Computed values

According to r2SCAN, a neutral O vacancy (site 1 of 4) in Hf3WO8 (space group P2) (24-atom cell) has an average outward displacement of the defect's nearest neighbors of -0.167 Å and a maximum host-atom displacement Δr_max of 0.408 Å.

At the HSE06 level, monoclinic rubidium potassium selenide RbKSe₅(010) (space group Cm) (21.0 Å thick film) (remark: doubtful: the cells may differ in a second way, such as a distortion that only some of them made, so their differences needn't come from the stated change) shows an electron affinity χ of 3.06 eV.

According to r2SCAN0, Zn_In (next to 3 P and 1 Sb) in trigonal In₂Al₄P₃Sb₃ (space group P3m1) (substitution level 1/8) (remark: doubtful) has a net spin magnetization integrated over the cell of 0.000 μB and a maximum atom-resolved spin moment of 0.000 μB.

According to vdW-DF2, a neutral O interstitial in LaTaN2O (space group Pmc21) (40-atom cell, from the pure elements) (remark: doubtful: it includes the strain energy of another functional's geometry) has a formation enthalpy of 0.01 eV.

At the HSE06 level, neutral V_O (site 6 of 6) in monoclinic Sr₂H₃B₅O₁₁ (space group C2) (calculated in a cell of 42 atoms) shows a theoretical largest energy gap near the Fermi level of 5.631 eV and a theoretical electronic gap between occupied and empty levels of 5.631 eV.

According to r2SCAN, hexagonal magnesium indium phosphide MgIn₂P₂ (space group P6₃/mmc) has a mean density of states in a window of roughly ±0.2 eV centred on EF of 0.035 states/eV per atom.

At the PBEsol level, the (100) surface of Ta7Mo (space group I4/mmm) (4.6 Å film) shows a mean density of states in a window of roughly ±0.2 eV centred on EF of 1.345 states/eV per atom.

According to PBEsol, monoclinic Y₄Ag₄SeS₃Te₄ (space group Cm) has a formation enthalpy of -1.15 eV/atom.

According to HSE06, trigonal Sc-Mn-Rh compound Sc₂MnRh₃(11-20) (space group P-3m1) (8.8 Å thick film) has a magnetic moment of 0.80 μB/atom.

At the PBEsol level, tetragonal Y-Zn-Al-Pb compound Y₄Zn₄AlPb (space group P4/m) shows a Γ-point frequency of the computational cell's topmost phonon branch of 232.6 cm⁻¹ and a mixing enthalpy with respect to P4/mbm Y₂Zn₂Pb and P4/mbm Y₂Zn₂Al of -11.54 meV per atom.

At the PBEsol level, Hf3Pd3Bi2Sb (space group P-6) shows a formation enthalpy of -0.37 eV/atom.

At the HSE06 level, a neutral Se-on-Sb antisite (5-fold site) in KSb2Se4 (space group P-1) (28-atom cell) (remark: doubtful) shows a theoretical largest energy gap near the Fermi level of 0.664 eV.

According to optB88-vdW, orthorhombic yttrium aluminum nitride YAlN₂(010) (space group Pna2₁) (10.5 Å thick film) has a valence band maximum below the vacuum level of 3.95 eV.

According to PBEsol, P_S (site 2 of 3) in triclinic Pb₂STe (space group P1) (substitution level 1/6) has a substitution energy E_sub of 1.59 eV.

At the LDA level, orthorhombic Zn₃S₂Te(100) (space group Imm2) (9.9 Å thick film) (remark: doubtful: it includes the strain energy of another functional's geometry) shows a specific surface energy of 0.47 J/m².

According to PBEsol, Bi_Sn (site 1 of 4) in trigonal SnSiGe₂ (space group P3m1) (substitution level 1/12) has a substitution energy E_sub of 0.97 eV.

At the r2SCAN level, the (11-20) surface of LaZnSi (space group P63/mmc) (6.3 Å film) shows a theoretical band-gap energy of 0.00 eV.

According to optB88-vdW, the (100) surface of AuSn5Sb4 (space group I4/mmm) (8.5 Å film) (remark: doubtful) has a mean density of states in a window of roughly ±0.2 eV centred on EF of 0.452 states/eV per atom.

At the LDA level, the (010) surface of Ti4CoAl3 (space group Cm) (4.5 Å film) shows a magnetic moment of 0.16 μB/atom.

According to r2SCAN, tetragonal Ti-Al-Pb compound Ti₅AlPb₂(101) (space group I4/mcm) (6.9 Å thick film) has a specific surface energy of 1.63 J/m².

At the HSE12s level, monoclinic zirconium tin selenide Zr₄SnSe₁₀ (space group C2/m) shows a theoretical band-gap energy of 0.89 eV.

At the WC level, tetragonal Ba-Ca-Mg compound BaCa₂Mg(110) (space group P4/mmm) (8.3 Å thick film) shows a mean density of states in a window of roughly ±0.2 eV centred on EF of 1.297 states/eV per atom.

According to HSE06, PtAuAgZn (space group P4mm) (remark: doubtful: it includes the strain energy of another functional's geometry) has a formation enthalpy of -0.30 eV/atom.

At the HSE06 level, the (100) surface of Fe2Co5Si (space group Pbam) (12.0 Å film) shows a theoretical band-gap energy of 0.00 eV.